First-principles data

Ga₈TeSe₃S₄, nanosheet
functional: WC
mixing enthalpy ΔH_mix with respect to Ga₂SeS and Ga₂TeS in the same 2D structure: 3.083 meV per atom

Mn3O4 (I41/amd), Cu substituting for Mn (site 1 of 2), 1 in 12
functional: revPBE
remark: not the ground state
total magnetic moment per cell: 46 Bohr magnetons
largest on-site spin moment: 4.477 Bohr magnetons

face-centered cubic platinum, (110) surface, 6.9 Å slab
functional: GGA-PBE
workfunction: 5.1 eV
expt.: work function = 5.53 eV (single crystal, (110) face, recommended from several methods)

SnGe₂Se₃ (P3m1), (112̄0) surface, 8.0 Å slab
functional: GGA-PBE
theoretical lowest direct bandgap: 0.803 eV